{"compound": "tetragonal Hg4SnSe5", "space_group": "No. 139", "method": "WC", "density of states within about 0.2 eV of the Fermi energy [states/eV per atom]": 0.270}
{"compound": "tetragonal Sr2BiNbO6", "space_group": "No. 123", "method": "SCAN", "density of states within about 0.2 eV of the Fermi energy [states/eV per atom]": 0.123}
{"compound": "tetragonal NiSc2O4", "space_group": "No. 139", "method": "r2SCAN+rVV10", "density of states within about 0.2 eV of the Fermi energy [states/eV per atom]": 0.093, "electron spin polarization in an energy window around EF [%]": -3.20, "maximum spin magnetic moment on a single atom [μB]": 1.580}
{"compound": "monoclinic Zr4AgCu", "space_group": "No. 12", "system": "+2.25% [010] uniaxial strain", "method": "GGA-PBEsol", "density of states within about 0.2 eV of the Fermi energy [states/eV per atom]": 0.654, "strain-induced change in total energy [meV per atom]": 3.005, "uniaxial stress (+ tensile, − compressive) [GPa]": 2.232}
{"compound": "tetragonal EuPdPtAs2", "space_group": "No. 129", "system": "(001) plane strained biaxially by +3%, remaining dimensions unchanged", "method": "GGA-PBE", "remark": "doubtful", "density of states within about 0.2 eV of the Fermi energy [states/eV per atom]": 1.009, "electron spin polarization in an energy window around EF [%]": 52.82}
{"compound": "tetragonal Sn2Al", "space_group": "No. 139", "system": "-4.5% [110] uniaxial strain", "method": "GGA-PBE", "density of states within about 0.2 eV of the Fermi energy [states/eV per atom]": 0.505, "uniaxial stress (+ tensile, − compressive) [GPa]": -0.304}
{"compound": "Sn2Ge2S3Se3", "space_group": "C2/m", "method": "rev-vdW-DF2", "density of states within about 0.2 eV of the Fermi energy [states/eV per atom]": 0.383}
{"compound": "tetragonal Ba2FeTaO6", "space_group": "No. 123", "method": "MS2", "remark": "not the ground state", "density of states within about 0.2 eV of the Fermi energy [states/eV per atom]": 0.266, "electron spin polarization in an energy window around EF [%]": -27.70, "maximum spin magnetic moment on a single atom [μB]": 2.078}
{"compound": "fluorite-type PtSn2", "space_group": "Fm-3m", "method": "r²SCAN", "density of states within about 0.2 eV of the Fermi energy [states/eV per atom]": 0.305, "⟨vF⟩ [10⁵ m/s]": 9.596, "arithmetic mean of the Voigt and Reuss shear moduli [GPa]": 27.83, "VRH Young's modulus [GPa]": 76.82, "C11 [GPa]": 150.9, "C12 [GPa]": 84.60}
{"compound": "NaCl-type SmO", "method": "DFT-LDA", "density of states within about 0.2 eV of the Fermi energy [states/eV per atom]": 3.965, "⟨vF⟩ [10⁵ m/s]": 0.644, "electron spin polarization in an energy window around EF [%]": 95.39, "maximum spin magnetic moment on a single atom [μB]": 5.581}
{"compound": "TiN", "system": "+1.5% equibiaxial strain in (001)", "method": "optB86b-vdW", "density of states within about 0.2 eV of the Fermi energy [states/eV per atom]": 0.436, "⟨vF⟩ [10⁵ m/s]": 6.843, "strain-induced change in total energy [meV per atom]": 8.451, "average in-plane normal stress (+ tensile, − compressive) [GPa]": 9.592}
{"compound": "orthorhombic CoCu3", "space_group": "No. 65", "system": "(001) plane strained biaxially by +3%, remaining dimensions unchanged", "method": "GGA-PBEsol", "remark": "doubtful: the average over energy may be far from the value at the Fermi level itself, and can even change the other way", "density of states within about 0.2 eV of the Fermi energy [states/eV per atom]": 0.728, "electron spin polarization in an energy window around EF [%]": -51.79}
{"compound": "RhPt2Ni", "space_group": "P3m1", "method": "LAK", "density of states within about 0.2 eV of the Fermi energy [states/eV per atom]": 0.750, "⟨vF⟩ [10⁵ m/s]": 4.531, "electron spin polarization in an energy window around EF [%]": -50.53, "maximum spin magnetic moment on a single atom [μB]": 1.231}
{"compound": "hexagonal SrAu2", "space_group": "No. 191", "system": "-0.5% equibiaxial strain in (0001)", "method": "PBE+D3(BJ)", "density of states within about 0.2 eV of the Fermi energy [states/eV per atom]": 0.321, "⟨vF⟩ [10⁵ m/s]": 8.132, "strain-induced change in total energy [meV per atom]": 0.700, "average in-plane normal stress (+ tensile, − compressive) [GPa]": -0.873}
{"compound": "Heusler MnNi2Ge", "space_group": "Fm-3m", "method": "GGA-PBE", "density of states within about 0.2 eV of the Fermi energy [states/eV per atom]": 0.672, "⟨vF⟩ [10⁵ m/s]": 4.053, "electron spin polarization in an energy window around EF [%]": -23.87, "maximum spin magnetic moment on a single atom [μB]": 3.356}
{"compound": "orthorhombic SrTaNb2O6", "space_group": "No. 38", "system": "-3% equibiaxial strain in (100)", "method": "GGA-PBEsol", "density of states within about 0.2 eV of the Fermi energy [states/eV per atom]": 0.411}